Computed values

crystal, symmetry, method, compression modulus [GPa], measured
K4OsO6, R-3c, DFT-r2SCAN, 34, -
Fe3GeTe2, P63/mmc, DFT-r2SCAN, 39, -
rutile-type RuO2, -, DFT-r2SCAN, 264, "bulk modulus 270 GPa (rutile, isothermal)"
MgAuF5, P-1, DFT-r2SCAN, 38, -
La3CuSnSe7, P63, r2SCAN+rVV10, 55, -
CaMn2SnO6, P21, r2SCAN+U, 186, -
Ag2GaBSe4, I-4, DFT-r2SCAN, 66, -
Rb3InSb2, Ibam, DFT-r2SCAN, 13, -
Y5AgTe4, I4/m, DFT-r2SCAN, 61, -
Co7Pt, Fm-3m, DFT-r2SCAN, 209, -
Tl2Cr3Te6, C2/m, DFT-r2SCAN, 32, -
FeRh3Al4, P4/mmm, DFT-r2SCAN, 190, -